First-principles data

[r2SCAN+rVV10] C₉H₁₀Br₂N₂O₃ [P1̄]: incompressibility = 12 GPa
[r2SCAN meta-GGA] LaRbCs₂F₆ [P2₁/c]: ΔH_f = -3.52 eV/atom